r²SCAN gives MnCl6F2 (space group C2/m) an average spin moment per Mn atom including induced moments of 3.76 μ_B. r2SCAN+rVV10 gives cubic strontium lanthanum selenide SrLa2Se4 (space group Fd-3m) a CBM effective mass of 0.66 m_0. r2SCAN+rVV10 predicts that triclinic C8H16Ag2N8Pt (space group P-1) has a CBM effective mass of 0.83 m_0. r2SCAN+U predicts that monoclinic Tl4Ni7(PO4)6 (space group Cm) has a P–O nearest-neighbor distance of 1.50 Å, a Ni–O nearest-neighbor distance of 2.01 Å and a Tl–O nearest-neighbor distance of 2.65 Å. r²SCAN predicts that tetragonal ordered LaIn0.75Ga0.25 (space group P4/mmm) has a spectral position of the reflectivity minimum of 630 nm and a reflectivity at the bottom of the spectral dip of 58 %. r2SCAN+rVV10 gives orthorhombic BiSbSe3 (space group Pnma) a magnitude of C_Q(Sb) of 251 MHz and a highest NQR transition frequency for Sb of 75.2 MHz. r2SCAN+U predicts that triclinic Ti3O5F (space group P-1) has an effective mass m_n* for electrons 6° away from [10−1] of 1.3 m_0, an effective mass m_n* for electrons 20° away from [1−11] of 5.2 m_0 and an electron effective mass m_e* (10° off the b-axis) of 12 m_0. r2SCAN+U gives rhombohedral sodium iron molybdenum oxide Na9FeMo6O24 (space group R-3) an electron effective mass m_n* (density of states) of 18 m_0, a conduction band effective density of states N_c at 300 K of 2e+21 per cm³, an energy distance to the next-lowest conduction band with the same spin orientation of 0.00 eV, a separation between the spin-up and spin-down conduction band minima of 1.38 eV, a hole effective mass m_h* of 19 m_0 and a m*_DOS,h of 10 m_0.